Relaxed structures from a DFT study of a Si vacancy near the interface of HfO2/SiO2 on Si(001)

They can include metastable forms and reference structures, such as a clean host or a free molecule. Learned potentials proposed many of the starting structures, and made any amorphous part.

A periodic cell (H4Hf33O130Si121, charge -2), relaxed in HSE06:
288
Lattice="10.8885 0 0 0 10.8885 0 1.0762 -0.3654 37.9438" pbc="T T T"
O 2.794 2.706 0.133
O 8.261 8.099 0.191
Si 3.967 3.827 0.326
Si 9.407 9.248 0.3
Si 1.54 1.71 0.448
Si 1.944 7.039 0.41
Si 7.145 6.966 0.525
Si 4.038 9.375 0.467
Si 7.443 1.78 0.617
Si 9.106 3.554 0.656
Si 0.176 8.123 1.582
Si 2.763 0.038 1.658
Si 5.599 2.758 1.693
Si 8.413 -0.007 1.751
Si 2.947 5.438 1.753
Si 8.236 5.373 1.83
Si 5.569 8.177 1.778
Si 10.928 2.741 1.878
Si 4.196 1.368 3.029
Si 9.708 6.777 3.041
Si 1.462 9.513 3.032
Si 1.467 4.145 3.122
Si 6.961 9.556 3.097
Si 9.714 1.279 3.224
Si 6.849 4.091 3.189
Si 4.275 6.776 3.155
Si 5.555 0.014 4.438
Si 2.853 2.736 4.42
Si 8.327 8.143 4.419
Si 2.844 8.162 4.41
Si 8.268 2.69 4.468
Si 10.988 5.464 4.507
Si 0.189 10.821 4.521
Si 5.571 5.448 4.575
Si 1.526 1.365 5.816
Si 6.909 1.364 5.835
Si 1.496 6.82 5.806
Si 4.207 9.512 5.801
Si 9.666 9.486 5.824
Si 4.18 4.072 5.853
Si 9.584 4.075 5.86
Si 6.979 6.812 5.863
Si 8.302 -0.013 7.148
Si 2.886 0.015 7.176
Si 5.547 2.713 7.207
Si 11.015 2.725 7.154
Si 2.826 5.458 7.175
Si 11.018 8.134 7.179
Si 5.59 8.171 7.188
Si 8.206 5.404 7.306
Si 9.633 1.373 8.512
Si 1.532 4.031 8.512
Si 4.211 6.796 8.545
Si 1.477 9.548 8.486
Si 6.971 9.537 8.539
Si 4.199 1.383 8.571
Si 9.676 6.771 8.556
Si 6.721 4.08 8.736
Si 11.017 0 9.847
Si 2.893 8.239 9.824
Si 5.662 0.061 9.88
Si 8.257 2.712 9.907
Si 3.072 2.946 9.93
Si 11.095 5.423 9.861
Si 8.305 8.131 9.894
Si 5.192 5.392 10.206
Si 1.634 1.413 10.969
Si 9.684 4.077 11.184
Si 1.679 6.754 11.161
Si 6.899 6.755 11.212
Si 4.35 9.536 11.189
Si 9.708 9.479 11.245
Si 6.962 1.384 11.364
Si 3.395 5.405 12.18
Si 3.002 0.123 12.378
Si 11.139 2.651 12.354
Si 11.181 8.123 12.537
Si 5.577 2.837 12.639
Si 8.328 5.441 12.556
Si 5.723 8.203 12.622
Si 8.352 -0.056 12.661
Si 1.815 4.026 13.43
Si 1.735 9.579 13.695
Si 9.857 1.299 13.837
Si 4.403 1.267 13.923
Si 4.327 6.826 13.933
Si 9.803 6.76 13.874
Si 7.086 4.037 14.021
Si 7.069 9.464 14.142
Si 2.713 2.489 14.95
Si 11.162 5.138 14.862
Si 0.629 0.182 15.084
Si 8.895 2.976 15.112
Si 3.339 8.684 15.142
Si 5.956 5.734 15.237
Si 5.135 10.309 15.223
Si 8.317 7.811 15.406
O 1.589 1.434 15.514
O 10.131 4.002 15.533
O 7.136 6.748 15.758
H 1.032 5.75 15.983
O 3.056 3.351 16.312
O 8.371 2.223 16.491
O 11.294 10.284 16.529
O 2.542 8.614 16.637
O 5.2 5.401 16.669
H 5.368 10.696 16.65
O 8.971 8.104 16.92
Si 1.364 9.365 17.461
Si 2.654 3.385 17.858
O 6.58 3.546 17.863
Si 7.979 2.741 17.95
Si 5.394 4.628 18.044
O 10.139 5.951 17.954
O 1.159 4.015 18.093
Si 9.865 7.536 18.137
O 11.286 8.294 18.207
O 2.705 1.903 18.491
O 9.304 3.528 18.504
O 3.917 4.159 18.559
Si 10.591 4.537 18.603
O 2.049 10.249 18.655
O 7.581 1.532 18.941
O 5.986 5.542 19.264
Si 2.112 0.766 19.437
O 9.099 7.753 19.606
O 0.604 1.258 19.841
O 6.713 10.114 19.958
Si 7.586 0.585 20.222
O 10.768 4.789 20.195
O 9.164 0.262 20.487
O 2.967 0.637 20.812
Si 6.394 5.188 20.777
Si 10.452 1.044 21.023
O 7.839 4.562 21.119
Si 9.237 7.993 21.195
Hf 6.029 8.809 21.238
O 5.29 4.173 21.435
O 6.368 6.662 21.483
O 7.09 1.252 21.606
O 3.272 5.796 21.662
O 10.355 8.974 21.657
Hf 9.755 4.489 21.774
O 10.088 2.43 21.871
O 4.187 8.263 21.895
O 7.865 8.542 21.993
O 9.357 6.589 22.066
O 1.588 7.747 22.14
O 2.848 3.192 22.156
Si 3.898 4.4 22.18
O 11.135 0.315 22.308
Si 3.045 7.223 22.364
O 5.488 10.251 22.552
Hf 3.127 1.078 22.712
O 11.29 4.827 23.144
Hf 0.733 9.272 23.122
Hf 7.589 6.632 23.284
O 2.64 10.002 23.263
Hf 6.596 0.875 23.483
O 4.886 1.93 23.54
O 1.611 1.861 23.725
O 3.855 4.621 23.84
O 6.48 5.02 23.83
Hf 10.463 1.58 23.915
O 8.867 4.886 23.944
O 8.429 2.006 23.986
O 3.364 7.234 24.039
O 5.901 7.613 24.046
Hf 4.479 9.215 24.1
Hf 1.859 3.864 24.174
O 10.658 -0.236 24.717
Hf 10.429 6.066 24.705
O 11.477 7.863 24.652
O 8.722 7.454 24.762
O 6.233 10.184 24.88
Hf 7.518 3.629 25.008
Hf 5.056 5.939 24.988
O 3.725 0.352 25.091
O 11.014 3.081 25.254
O 1.377 5.515 25.448
O 6.581 1.706 25.496
Hf 4.54 2.201 25.683
O 2.725 3.038 25.893
O 5.596 4.028 25.937
Hf 2.169 7.343 26.004
O 3.719 8.797 26.01
O 6.697 6.3 26.337
O 3.759 6.045 26.504
O 8.625 9.788 26.505
O 9.792 6.027 26.588
Hf 6.847 -0.212 26.734
Hf 8.31 7.598 26.762
Hf 10.545 10.457 26.776
O 1.472 0.796 26.86
O 7.991 3.778 26.91
O 1.294 9.147 26.869
Hf 3.038 10.491 26.908
O 9.938 1.479 27.05
Hf 0.944 2.732 27.154
O 4.704 0.94 27.348
O 6.505 8.873 27.561
Hf 6.513 4.94 27.893
O 9.981 7.954 28.012
O 1.951 6.928 28.061
O 7.263 1.17 28.17
O 10.39 3.94 28.195
O 2.239 3.81 28.318
Hf 8.878 2.523 28.383
O 4.908 3.722 28.482
Hf 3.385 5.489 28.494
O 8.032 6.194 28.538
Hf 9.963 5.883 28.738
O 5.218 6.434 28.843
O 2.784 9.74 28.882
O 10.628 10.349 28.858
Hf 0.834 8.532 28.976
Hf 5.592 1.906 29.202
O 0.914 1.893 29.358
O 7.296 3.484 29.41
Hf 5.758 8.373 29.388
O 5.407 10.532 29.664
O 3.72 1.541 29.89
O 11.068 6.954 30.102
Hf 2.345 3 30.205
O 9.264 1.887 30.265
O 2.886 5.13 30.373
O 7.363 8.237 30.374
Hf 3.61 10.404 30.535
Hf 10.885 0.503 30.581
O 9.536 4.663 30.759
O 4.418 8.522 30.903
O 0.885 9.376 30.883
O 5.841 2.519 31.249
Hf 7.92 3.263 31.407
O 1.93 0.866 31.599
O 1.054 3.707 31.668
Si 7.706 8.42 31.941
Si 10.573 4.513 31.98
O 3.5 3.41 32.059
O 7.058 4.938 32.093
O 9.165 7.853 32.176
Hf 11.153 7.887 32.158
O 9.871 0.114 32.274
O 2.392 7.236 32.257
O 7.467 9.963 32.325
Si 4.815 2.616 32.521
Hf 2.51 5.209 32.469
O 7.808 1.717 32.616
O 11.235 5.834 32.613
O 3.189 9.858 32.701
O 6.505 7.603 32.759
Si 8.405 0.263 32.935
O 4.228 1.129 32.855
O 4.722 5.976 32.944
Si 2.718 0.492 32.997
Hf 4.044 7.975 32.977
O 9.762 3.613 33.09
Si 6.369 5.955 33.107
O 5.399 3.313 33.867
O 11.141 8.729 33.943
O 1.889 0.793 34.307
O 2.437 5.233 34.418
O 7.163 5.85 34.518
O 8.246 0.086 34.551
Si 9.963 3.446 34.761
O 3.401 7.636 34.817
O 11.487 2.888 35.089
O 8.763 2.511 35.247
O 9.229 7.46 35.245
O 3.454 2.517 35.324
O 9.599 4.916 35.302
Si 5.077 2.787 35.404
Si 10.717 8.144 35.386
O 6.175 1.568 35.507
Si 1.924 1.944 35.47
Si 8.45 6.065 35.509
Si 2.427 6.474 35.458
Si 7.788 1.25 35.582
O 11.803 6.993 35.698
O 10.765 9.202 36.634
O 5.388 3.775 36.651
O 1.826 1.24 36.913
O 2.828 5.908 36.916
O 7.814 6 36.988
O 8.119 0.802 37.075
H 10.628 3.58 37.244
H 5.755 9.578 37.19
O 4.028 7.884 37.917

A periodic cell (H4Hf33O130Si121, charge +1, net moment 1 μB), relaxed in HSE06:
288
Lattice="10.8885 0 0 0 10.8885 0 1.0762 -0.3654 37.9438" pbc="T T T"
O 2.844 2.646 0.215
Si 4.012 3.782 0.307
O 8.301 8.064 0.267
Si 9.449 9.211 0.278
Si 1.568 1.661 0.44
Si 1.987 6.995 0.37
Si 7.182 6.919 0.515
Si 4.082 9.339 0.45
Si 7.489 1.748 0.577
Si 9.151 3.527 0.64
Si 0.224 8.079 1.557
Si 5.655 2.72 1.677
Si 3.001 5.402 1.722
Si 2.794 10.866 1.66
Si 8.461 10.855 1.72
Si 8.277 5.329 1.835
Si 5.606 8.135 1.767
Si 0.073 2.705 1.873
Si 4.239 1.323 2.986
Si 9.767 6.738 3.017
Si 1.504 9.431 3.043
Si 7.013 9.521 3.049
Si 1.534 4.107 3.077
Si 4.315 6.735 3.142
Si 9.75 1.235 3.209
Si 6.893 4.045 3.191
Si 5.591 -0.03 4.38
Si 2.899 2.686 4.381
Si 2.871 8.061 4.45
Si 8.378 8.115 4.373
Si 8.325 2.655 4.469
Si 0.195 5.428 4.464
Si 0.225 10.771 4.498
Si 5.604 5.41 4.562
Si 4.274 9.46 5.746
Si 1.566 1.326 5.776
Si 6.94 1.288 5.784
Si 4.198 4.024 5.826
Si 9.72 4.044 5.797
Si 7.035 6.785 5.805
Si 9.715 9.431 5.797
Si 1.553 6.681 5.898
Si 2.891 -0.059 7.126
Si 5.617 8.118 7.14
Si 8.319 10.818 7.099
Si 5.617 2.729 7.152
Si 11.069 2.652 7.157
Si 8.378 5.413 7.165
Si 11.078 8.099 7.17
Si 2.865 5.241 7.33
Si 4.423 1.164 8.373
Si 9.647 1.31 8.443
Si 6.986 4.073 8.512
Si 4.252 6.751 8.508
Si 9.745 6.755 8.536
Si 1.532 9.492 8.499
Si 7.004 9.478 8.476
Si 1.519 3.762 8.766
Si 11.077 0.044 9.785
Si 8.348 2.71 9.838
Si 2.937 8.173 9.846
Si 5.718 -0.005 9.903
Si 11.102 5.393 9.917
Si 5.668 5.475 9.863
Si 8.396 8.181 9.89
Si 1.62 1.713 10.658
Si 9.629 4.129 11.204
Si 1.576 6.829 11.207
Si 6.985 6.867 11.227
Si 4.31 9.565 11.182
Si 9.733 9.593 11.232
Si 7.033 1.391 11.276
Si 4.396 4.214 11.337
Si 2.958 0.323 12.169
Si 11.115 2.723 12.306
Si 11.126 8.235 12.539
Si 5.706 2.78 12.647
Si 8.325 5.525 12.593
Si 2.975 5.574 12.606
Si 5.667 8.242 12.625
Si 8.348 -0.001 12.662
Si 1.686 9.78 13.566
Si 1.526 4.091 13.656
Si 4.252 1.393 13.838
Si 9.822 1.4 13.821
Si 9.745 6.893 13.915
Si 7.012 4.179 14.031
Si 4.244 6.992 14.037
Si 7.011 9.544 14.128
Si 2.614 2.58 15.024
Si 10.945 5.237 15.029
Si 0.557 0.255 15.076
Si 8.75 3.016 15.144
Si 3.27 8.901 15.091
Si 5.087 10.496 15.142
Si 5.837 5.826 15.306
Si 8.24 7.906 15.45
O 1.57 1.441 15.546
O 9.853 4.14 15.614
O 7.056 6.825 15.709
H 0.869 5.837 16.107
O 3.04 3.387 16.36
O 11.164 10.298 16.447
H 5.32 0.082 16.535
O 8.223 2.206 16.456
O 2.453 8.772 16.527
O 5.125 5.463 16.713
O 8.896 8.143 16.933
Si 1.262 9.439 17.434
O 6.479 3.554 17.792
Si 2.583 3.432 17.918
O 10.055 5.97 17.947
Si 7.875 2.741 17.955
O 1.071 4.046 18.039
Si 5.333 4.656 18.094
O 11.233 8.306 18.122
Si 9.801 7.555 18.164
O 9.22 3.535 18.423
O 2.648 1.947 18.514
O 3.841 4.229 18.587
Si 10.499 4.548 18.614
O 1.949 10.329 18.588
O 7.476 1.538 18.929
O 5.983 5.546 19.27
Si 2.05 0.803 19.47
O 9.049 7.792 19.6
O 11.436 1.294 19.85
O 6.661 10.111 19.946
Si 7.528 0.581 20.226
O 10.698 4.77 20.183
O 9.12 0.288 20.424
O 2.921 0.618 20.807
Si 6.388 5.197 20.803
Si 10.388 1.056 21.034
O 7.823 4.541 21.089
Si 9.202 8.014 21.207
Hf 5.996 8.826 21.276
O 5.271 4.183 21.423
O 6.376 6.679 21.479
O 7.059 1.245 21.609
O 10.36 8.973 21.602
O 3.246 5.788 21.654
Hf 9.717 4.49 21.817
O 10.038 2.44 21.874
O 4.156 8.252 21.855
O 9.312 6.598 22.043
O 7.851 8.583 22.01
O 2.846 3.176 22.145
O 1.561 7.736 22.135
Si 3.879 4.398 22.181
O 11.052 0.306 22.308
Si 3.02 7.218 22.357
O 5.418 10.279 22.558
Hf 3.128 1.066 22.731
O 11.279 4.83 23.137
Hf 0.705 9.262 23.117
Hf 7.574 6.658 23.31
O 2.602 9.994 23.253
Hf 6.576 0.873 23.505
O 4.874 1.945 23.554
O 1.59 1.844 23.702
O 3.835 4.625 23.835
O 6.47 5.033 23.816
Hf 10.439 1.567 23.931
O 8.855 4.887 23.926
O 8.406 2.005 23.985
O 3.35 7.24 24.029
O 5.88 7.63 24.033
Hf 4.443 9.224 24.119
Hf 1.843 3.852 24.169
O 11.463 7.851 24.646
Hf 10.422 6.055 24.719
O 10.647 10.638 24.718
O 8.723 7.455 24.771
O 6.223 10.177 24.875
Hf 7.497 3.628 25.006
Hf 5.04 5.939 24.982
O 3.714 0.337 25.071
O 11.003 3.078 25.246
O 1.371 5.503 25.446
O 6.568 1.699 25.505
Hf 4.53 2.199 25.694
O 2.709 3.025 25.882
O 5.579 4.024 25.919
Hf 2.155 7.333 26.002
O 3.708 8.788 26.017
O 6.692 6.284 26.324
O 3.749 6.04 26.499
O 8.615 9.777 26.507
O 9.782 6.008 26.595
Hf 6.834 -0.234 26.738
Hf 8.299 7.591 26.774
Hf 10.533 10.445 26.776
O 1.461 0.787 26.856
O 7.978 3.762 26.905
O 1.28 9.132 26.867
Hf 3.022 10.482 26.911
O 9.93 1.47 27.04
Hf 0.931 2.723 27.15
O 4.688 0.919 27.345
O 6.511 8.841 27.56
Hf 6.503 4.928 27.889
O 9.969 7.935 28.018
O 1.933 6.907 28.058
O 7.253 1.148 28.169
O 10.379 3.922 28.2
O 2.235 3.789 28.316
Hf 8.866 2.505 28.376
O 4.902 3.691 28.466
Hf 3.371 5.475 28.484
O 8.02 6.176 28.541
Hf 9.952 5.866 28.736
O 5.208 6.41 28.838
O 2.77 9.718 28.875
O 10.621 10.332 28.858
Hf 0.826 8.515 28.97
Hf 5.586 1.886 29.192
O 0.913 1.873 29.365
O 7.287 3.465 29.409
Hf 5.764 8.345 29.387
O 5.395 10.49 29.647
O 3.723 1.512 29.902
O 11.056 6.939 30.111
Hf 2.349 2.975 30.198
O 9.253 1.863 30.264
O 2.887 5.111 30.372
O 7.366 8.21 30.384
Hf 3.602 10.37 30.525
Hf 10.883 0.484 30.575
O 9.532 4.629 30.78
O 4.419 8.49 30.907
O 0.894 9.356 30.88
O 5.85 2.481 31.252
Hf 7.918 3.232 31.395
O 1.934 0.841 31.61
O 1.066 3.686 31.67
Si 7.707 8.403 31.947
Si 10.582 4.485 31.986
O 3.512 3.39 32.059
O 7.07 4.905 32.114
Hf 11.153 7.858 32.133
O 9.167 7.844 32.204
O 9.878 0.087 32.275
O 2.398 7.212 32.262
O 7.46 9.948 32.33
Si 4.82 2.588 32.515
Hf 2.516 5.186 32.45
O 7.823 1.706 32.648
O 11.239 5.81 32.618
O 3.203 9.833 32.709
O 6.512 7.58 32.774
Si 8.413 0.241 32.926
O 4.231 1.117 32.894
Si 2.727 0.464 32.998
O 4.731 5.949 32.958
Hf 4.055 7.951 32.96
O 9.8 3.576 33.115
Si 6.378 5.933 33.11
O 5.408 3.285 33.871
O 11.174 8.682 33.949
O 1.907 0.762 34.324
O 2.433 5.192 34.418
O 7.177 5.826 34.534
O 8.271 0.052 34.553
Si 9.989 3.413 34.764
O 3.417 7.607 34.828
O 11.505 2.854 35.144
O 8.798 2.481 35.295
O 9.621 4.877 35.333
O 9.254 7.426 35.288
O 3.477 2.483 35.383
Si 5.099 2.748 35.388
Si 2.446 6.44 35.434
Si 10.749 8.1 35.375
O 6.201 1.539 35.529
Si 1.945 1.911 35.471
Si 8.472 6.027 35.498
Si 7.813 1.218 35.563
O 11.832 6.965 35.757
O 10.783 9.169 36.639
O 5.413 3.729 36.66
O 1.856 1.202 36.934
O 2.867 5.86 36.904
O 7.847 5.958 37.002
O 8.133 0.754 37.075
H 5.811 9.56 37.196
H 10.713 3.605 37.264
O 4.072 7.847 37.928

A periodic cell (H4Hf33O130Si121, charge -1, net moment 1 μB), relaxed in HSE06:
288
Lattice="10.8885 0 0 0 10.8885 0 1.0762 -0.3654 37.9438" pbc="T T T"
O 2.796 2.695 0.157
O 8.263 8.092 0.214
Si 3.97 3.817 0.326
Si 9.41 9.24 0.298
Si 1.538 1.701 0.445
Si 1.946 7.027 0.402
Si 7.146 6.955 0.523
Si 4.041 9.367 0.464
Si 7.446 1.771 0.609
Si 9.109 3.546 0.653
Si 0.178 8.111 1.578
Si 2.763 0.028 1.655
Si 8.414 -0.015 1.747
Si 5.604 2.744 1.692
Si 2.948 5.429 1.75
Si 8.236 5.361 1.829
Si 5.57 8.167 1.777
Si 10.927 2.731 1.877
Si 4.199 1.351 3.026
Si 9.71 6.766 3.037
Si 1.465 9.5 3.028
Si 1.469 4.134 3.117
Si 6.963 9.546 3.092
Si 9.714 1.268 3.22
Si 6.852 4.078 3.187
Si 4.276 6.765 3.15
Si 5.555 -0.004 4.439
Si 2.856 2.725 4.411
Si 2.844 8.148 4.406
Si 8.328 8.132 4.412
Si 8.27 2.679 4.465
Si 10.989 5.453 4.504
Si 0.19 10.809 4.513
Si 5.572 5.435 4.568
Si 1.53 1.353 5.803
Si 6.909 1.353 5.828
Si 4.182 4.06 5.846
Si 1.498 6.808 5.804
Si 4.209 9.487 5.801
Si 9.667 9.475 5.815
Si 9.589 4.061 5.858
Si 6.98 6.796 5.854
Si 8.3 -0.024 7.134
Si 11.027 2.712 7.146
Si 2.886 -0.002 7.16
Si 5.547 2.703 7.2
Si 2.826 5.439 7.172
Si 5.59 8.136 7.193
Si 11.017 8.124 7.172
Si 8.209 5.396 7.299
Si 9.642 1.358 8.49
Si 1.539 4.019 8.514
Si 9.678 6.762 8.548
Si 1.478 9.539 8.475
Si 6.975 9.516 8.519
Si 4.194 1.368 8.551
Si 4.198 6.766 8.564
Si 6.724 4.07 8.728
Si 5.645 0.027 9.846
Si 11.013 -0.011 9.835
Si 2.89 8.236 9.82
Si 8.285 2.718 9.876
Si 3.071 2.912 9.923
Si 11.095 5.415 9.852
Si 8.309 8.127 9.884
Si 5.217 5.388 10.236
Si 1.619 1.405 10.958
Si 9.691 4.075 11.181
Si 1.641 6.782 11.154
Si 6.906 6.772 11.222
Si 4.349 9.525 11.188
Si 9.708 9.476 11.236
Si 7.022 1.314 11.275
Si 3.345 5.492 12.212
Si 2.978 0.105 12.354
Si 11.142 2.654 12.351
Si 8.349 5.463 12.541
Si 11.166 8.137 12.545
Si 5.724 8.213 12.632
Si 8.366 -0.069 12.671
Si 5.792 2.631 12.763
Si 1.803 4.048 13.427
Si 1.718 9.591 13.701
Si 9.855 1.309 13.834
Si 4.331 1.245 13.931
Si 9.794 6.78 13.888
Si 7.108 4.103 14.033
Si 4.312 6.87 13.957
Si 7.061 9.476 14.153
Si 11.154 5.159 14.869
Si 2.688 2.528 14.964
Si 0.616 0.195 15.093
Si 8.894 2.976 15.118
Si 3.317 8.714 15.161
Si 5.129 10.326 15.236
Si 5.92 5.759 15.259
Si 8.306 7.825 15.425
O 1.575 1.454 15.497
O 10.121 4.012 15.51
O 7.121 6.756 15.746
H 1.031 5.755 15.992
O 3.041 3.37 16.321
O 8.346 2.24 16.481
O 11.286 10.299 16.53
H 5.356 -0.133 16.648
O 2.528 8.632 16.643
O 5.184 5.405 16.68
O 8.957 8.111 16.925
Si 1.35 9.384 17.48
O 6.555 3.541 17.849
Si 2.635 3.398 17.876
O 10.131 5.961 17.945
Si 7.961 2.747 17.957
O 1.14 4.028 18.085
Si 5.383 4.632 18.064
Si 9.851 7.542 18.153
O 11.27 8.306 18.202
O 2.69 1.911 18.49
O 9.288 3.543 18.479
O 3.901 4.173 18.564
Si 10.574 4.55 18.615
O 2.041 10.268 18.656
O 7.575 1.528 18.93
O 5.989 5.544 19.266
Si 2.104 0.781 19.457
O 9.084 7.761 19.607
O 0.594 1.268 19.846
O 6.703 10.119 19.956
Si 7.576 0.588 20.226
O 10.751 4.795 20.198
O 9.157 0.272 20.479
O 2.965 0.647 20.819
Si 6.398 5.195 20.788
Si 10.441 1.052 21.032
O 7.839 4.558 21.107
Si 9.23 8.003 21.201
Hf 6.024 8.821 21.255
O 5.288 4.183 21.434
O 6.378 6.673 21.48
O 7.082 1.26 21.604
O 10.363 8.977 21.638
O 3.27 5.8 21.662
Hf 9.746 4.494 21.795
O 10.081 2.439 21.873
O 4.182 8.266 21.883
O 7.867 8.562 22.001
O 9.346 6.597 22.062
O 1.585 7.749 22.139
O 2.851 3.195 22.159
Si 3.897 4.406 22.186
O 11.118 0.317 22.312
Si 3.043 7.228 22.364
O 5.472 10.267 22.556
Hf 3.133 1.082 22.73
O 11.291 4.835 23.146
Hf 0.729 9.273 23.122
Hf 7.588 6.649 23.297
O 2.632 10.004 23.261
Hf 6.595 0.884 23.491
O 4.889 1.945 23.547
O 1.608 1.863 23.724
O 3.853 4.631 23.842
O 6.481 5.032 23.828
Hf 10.46 1.582 23.926
O 8.868 4.893 23.938
O 8.426 2.013 23.984
O 3.365 7.244 24.037
O 5.899 7.627 24.043
Hf 4.472 9.226 24.109
Hf 1.858 3.869 24.178
O 10.656 -0.235 24.72
Hf 10.43 6.069 24.715
O 11.476 7.865 24.652
O 8.727 7.461 24.769
O 6.234 10.192 24.88
Hf 7.515 3.636 25.01
Hf 5.055 5.947 24.99
O 3.724 0.357 25.083
O 11.013 3.088 25.255
O 6.583 1.713 25.5
O 1.379 5.518 25.451
Hf 4.542 2.209 25.691
O 2.725 3.041 25.893
O 5.595 4.035 25.932
Hf 2.168 7.347 26.008
O 3.72 8.803 26.014
O 6.699 6.302 26.335
O 3.76 6.052 26.505
O 8.625 9.791 26.508
O 9.791 6.028 26.594
Hf 6.846 -0.212 26.739
Hf 8.31 7.602 26.771
Hf 10.543 10.46 26.78
O 1.47 0.8 26.859
O 7.99 3.781 26.911
O 1.292 9.149 26.871
Hf 3.035 10.496 26.911
O 9.937 1.483 27.049
Hf 0.942 2.736 27.158
O 4.702 0.938 27.347
O 6.509 8.87 27.563
Hf 6.513 4.943 27.895
O 9.98 7.955 28.018
O 1.95 6.93 28.063
O 7.262 1.17 28.172
O 10.389 3.941 28.199
O 2.24 3.81 28.32
Hf 8.876 2.524 28.384
O 4.909 3.719 28.476
Hf 3.384 5.491 28.495
O 8.031 6.196 28.541
Hf 9.961 5.884 28.743
O 5.218 6.433 28.844
O 2.781 9.742 28.881
O 10.628 10.351 28.86
Hf 0.834 8.533 28.978
Hf 5.593 1.907 29.203
O 0.914 1.893 29.36
O 7.295 3.485 29.412
Hf 5.76 8.371 29.39
O 5.405 10.528 29.661
O 3.722 1.54 29.894
O 11.067 6.956 30.107
Hf 2.346 2.999 30.206
O 9.263 1.887 30.267
O 2.888 5.13 30.375
O 7.364 8.234 30.378
Hf 3.609 10.402 30.535
Hf 10.885 0.504 30.582
O 9.536 4.662 30.765
O 4.418 8.52 30.906
O 0.887 9.378 30.885
O 5.843 2.517 31.252
Hf 7.92 3.261 31.407
O 1.932 0.867 31.602
O 1.056 3.709 31.67
Si 7.705 8.421 31.944
Si 10.574 4.513 31.983
O 3.502 3.41 32.062
O 7.06 4.935 32.099
O 9.165 7.856 32.185
Hf 11.152 7.887 32.155
O 9.872 0.112 32.276
O 2.392 7.236 32.26
O 7.464 9.965 32.326
Si 4.816 2.615 32.522
Hf 2.511 5.209 32.467
O 7.811 1.719 32.625
O 11.236 5.834 32.617
O 3.191 9.858 32.704
O 6.506 7.603 32.765
Si 8.406 0.262 32.934
O 4.229 1.132 32.867
O 4.722 5.975 32.949
Si 2.72 0.491 32.998
Hf 4.045 7.975 32.975
O 9.769 3.61 33.096
Si 6.369 5.955 33.109
O 5.399 3.312 33.872
O 11.147 8.722 33.949
O 1.892 0.791 34.311
O 2.434 5.227 34.42
O 7.163 5.848 34.523
O 8.249 0.082 34.552
Si 9.966 3.443 34.762
O 3.403 7.633 34.822
O 11.488 2.885 35.103
O 3.457 2.514 35.342
O 8.769 2.507 35.26
O 9.601 4.91 35.312
O 9.232 7.455 35.259
Si 5.08 2.782 35.403
Si 10.722 8.137 35.387
O 6.179 1.566 35.514
Si 1.926 1.941 35.471
Si 8.452 6.059 35.507
Si 2.429 6.47 35.454
Si 7.791 1.245 35.578
O 11.807 6.989 35.716
O 10.764 9.195 36.641
O 5.39 3.766 36.66
O 1.827 1.234 36.918
O 2.834 5.897 36.915
O 7.816 5.992 36.992
O 8.118 0.792 37.076
H 5.762 9.572 37.192
H 10.643 3.582 37.25
O 4.03 7.876 37.927
